Calculated properties

Within HSE06, La_Zr–Ge_Zr in monoclinic ZrO2 (spin-1/2 center with charge 0 and roughly C1 symmetry) (remark: a lower, rearranged state exists) is found to have a net spin magnetization summed over all Ge sites of 0.00 electrons, a net spin magnetization summed over all La sites of 0.01 electrons, a net spin magnetization summed over all O sites of 1.03 electrons and a net spin magnetization summed over all Zr sites of -0.03 electrons.